## Zr4Cu4Si3GeAs4 (No. 121)
SOGGA results
ΔH_mix relative to ZrCuGeAs (P4/nmm) and ZrCuSiAs (P4/nmm): 1.270 meV per atom